Calculated properties

Crystal	Symmetry	System	Theory	Remark	Result
an isolated pair of neutral K and Y atoms	-	lowest electronic state found, spin-unrestricted	scalar-relativistic r2SCAN	-	difference between the numbers of majority- and minority-spin electrons at 0.6 Å 2; difference between the numbers of majority- and minority-spin electrons at 0.7 Å 2; difference between the numbers of majority- and minority-spin electrons at 0.8 Å 2; difference between the numbers of majority- and minority-spin electrons at 0.9 Å 2; difference between the numbers of majority- and minority-spin electrons at 1 Å 2; difference between the numbers of majority- and minority-spin electrons at 1.1 Å 4
Sn substituting for Mo at the (112)[1-10] symmetric tilt grain boundary in C11b MoSi2	-	4.89 solute atoms per nm²	LAK + Landauer transport	the same calculation in r2SCAN missed its lab check on pure metals' clean boundaries; the solute changed the boundary's structure; may not be converged; sensitive to the cell, as the crystal has few channels	RA_doped − RA_clean 8.8 fΩ m²; area-normalized resistance 25.2 fΩ m²; mean probability of electron backscattering at the interface 74.5 %; area-normalised Landauer conductance, G/A 0.02961 ×10¹⁵ S/m²
gas-phase reaction ZnCl2(SMe2) → ZnCl2 + Me2S	-	-	a collision-limit estimate on CCSD(T)//PBE0-D3(BJ)	not checked against measurements	log10 of an upper bound on the high-pressure rate constant in s⁻¹ at 200 °C 8.4; log10 of an upper bound on the high-pressure rate constant in s⁻¹ at 300 °C 9.8; log10 of an upper bound on the high-pressure rate constant in s⁻¹ at 400 °C 10.8
Cu(111) slab, initially bare, with Cl surface coverage of 18.2 atoms per square nanometre	-	removal of one surface atom as CuCl2(g), 0.66 nm² cell	RPBE//r2SCAN+rVV10	not checked against measurements; a rebuilt layer, which a real surface needn't reach; an upper bound; r2SCAN+rVV10's magnetism here may be an artefact	lowest removal energy found among the sites, with any ligands supplied by the surface 0.17 eV
gas-phase reaction BBr3(NH2Me) → BBr3 + MeNH2	-	-	a collision-limit estimate on ωB97M-V//PBE0-D3(BJ)	not checked against measurements	log10 of an upper bound on the high-pressure rate constant in s⁻¹ at 200 °C 3.3; log10 of an upper bound on the high-pressure rate constant in s⁻¹ at 300 °C 5.9; log10 of an upper bound on the high-pressure rate constant in s⁻¹ at 400 °C 7.7
gaseous Mo(EtCp)(CO)(NO)	-	name: carbonyl(ethylcyclopentadienyl)(nitrosyl)molybdenum	binary-encounter-Bethe (BEB) theory on Hartree-Fock orbitals with an ωB97M-V threshold	not checked against measurements; its ionization threshold is unsure; Hartree-Fock's electronic state may differ from DFT's	Maxwellian EII rate coefficient at kT_e = 2 eV 1.4e-15 m³/s; Maxwellian EII rate coefficient at kT_e = 3 eV 7.7e-15 m³/s; Maxwellian EII rate coefficient at kT_e = 5 eV 4e-14 m³/s; Maxwellian EII rate coefficient at kT_e = 10 eV 1.8e-13 m³/s
non-crystalline In-Zn oxide of metal composition In:Zn = 2:1	-	O atom (bonded to 3 In; 2.91 Å from the defect) at an O vacancy holding one H (charge -1; as H on metal; the missing O was bonded to 3 In; nearest metals In at 1.5 Å, In at 2.1 Å, In at 2.4 Å, Zn at 2.4 Å and In at 3.6 Å)	HSE06 on r2SCAN geometries	such values missed their lab check; a learned potential made the glass; it may ionize in a larger cell; metals trap two of the electrons, and in HSE06 such forms are almost never as stable as charge +1; includes a lasting rearrangement of the glass	¹⁷O C_Q 5.70 MHz
thermal Rh ALD on Rh(111) (Rh(COD)Cp/purge/O2/purge/CH3OH/purge)	-	doses: 10 Pa for 2 s then 100 Pa for 10 s then 100 Pa for 10 s, with 5 s purges, cod: 1,5-cyclooctadiene	a mean-field microkinetic model on r2SCAN+rVV10//rev-vdW-DF2 (worse than guessing on published processes)	this model missed its lab check; the model has no sink for the precursor's carbon, so any that stays limits growth; the slab's lower magnetic state isn't used; self-limited growth	net areal density of Rh atoms added per cycle at 300 °C 1.3 atoms/nm²; net areal density of Rh atoms added per cycle at 400 °C 1.3 atoms/nm²
an O vacancy in amorphous InGaZnO4 (cooled at 270 K/ps)	-	168-atom sample no. 5	DD-PBE0 + transition-state theory with r2SCAN prefactors	a learned potential made the glass; not checked against measurements; corrected for the glass's own relaxation; a lower path may be missing	log₁₀ D_eff (cm² s⁻¹) at 100 °C, accounting for trapping in charge state 0, with the Fermi level at the conduction-band minimum -31.7; log₁₀ D_eff (cm² s⁻¹) at 200 °C, accounting for trapping in charge state 0, with the Fermi level at the conduction-band minimum -25.3; log₁₀ D_eff (cm² s⁻¹) at 300 °C, accounting for trapping in charge state 0, with the Fermi level at the conduction-band minimum -21.1; log₁₀ D_eff (cm² s⁻¹) at 400 °C, accounting for trapping in charge state 0, with the Fermi level at the conduction-band minimum -18.2
a-In–Ga–Zn–O with cation ratio In:Ga:Zn = 1:3:2	-	Zn atom (bonded to 5 O; 3.95 Å from the defect) at an O vacancy (charge +2; the missing O was bonded to 1 In and 2 Ga; nearest metals Ga at 2.2 Å, In at 2.6 Å, Ga at 3.0 Å, Zn at 3.4 Å and In at 3.5 Å)	HSE06 on r2SCAN geometries	such values missed their lab check; a learned potential made the glass; includes a lasting rearrangement of the glass	QCC C_Q for Zn-67 -26.5 MHz
Ba-deficient perovskite BaTiO3 with 1 Ba-site vacancy and 1 Ba-site Ti per 8 f.u.	-	lowest arrangement found, stress-free, space group Pm, pseudocubic axes a ≤ b ≤ c	DFT-PBEsol	the same calculation in r2SCAN+rVV10 missed its lab check; the cell is polar, so this may be a frozen ferroelectric's response	frequency of the soft mode polarized along a 47 cm^-1; soft-mode frequency (E ∥ b) 188 cm^-1; soft-mode wavenumber along c 159 cm^-1; soft-mode dielectric strength normalised to the sum over all polar phonons (E ∥ a) 0.30; relative weight of the soft mode in the phonon part of the permittivity (E ∥ b) 0.22; proportion of the ionic dielectric response along c arising from the soft phonon 0.19
bond-breaking step that turns adsorbed CH3OH into adsorbed CH2OH plus hydrogen adatom on Al/Rh-terminated RhAl(110)	-	-	RPBE//rev-vdW-DF2	-	reaction barrier measured from the adsorbed reactant 1.10 eV; TS energy vs. gas-phase reactant 0.93 eV
MoF6 on bare θ-TaN(0001) with an Ta outermost layer	-	coverage 1.12 per nm², reacted: split into MoF4 (on Ta) and 2 × F (on Ta), 2 Mo-F bonds opened	vdW-DF2	the same calculation in r2SCAN+rVV10 missed its lab check; the surface is metastable, as it has a lower form; other products may be lower	E_ads for reactive adsorption from the gas phase (negative if exothermic) -6.40 eV
bare (110)-oriented molybdenum surface	-	C atom (in C3H9Si; bonded to 3 H and Si) of the adsorbed product of the step SiHMe3 → SiMe3* + H*, coverage 0.89 per nm²	PBEsol ΔSCF on r2SCAN+rVV10 geometries	its lab check passed, but had no case like this; the product may have lower forms	C 1s BE (vs. EF, one-point calibration to experiment) 283.85 eV
reaction Ti(CH3)2Cp2* + H* → Ti(CH3)Cp2* + CH4* on Si-terminated C54-TiSi2(111)	-	-	RPBE//rev-vdW-DF2	-	activation energy Ea (reference: reactants adsorbed separately) 0.97 eV
wurtzite zinc oxide	P6_3mc	Zn vacancy, in its lowest form at each charge	HSEsol	not checked against measurements	minimum principal component of the elastic dipole tensor, charge state -1, Fermi level at the valence band maximum (positive for expansion) 1.2 eV; middle eigenvalue of the elastic dipole tensor, charge state -1, EF at the valence band maximum (positive for lattice expansion) 1.9 eV; elastic dipole tensor, max. principal value (q = -1, EF at VBM, > 0 for expansion) 2.0 eV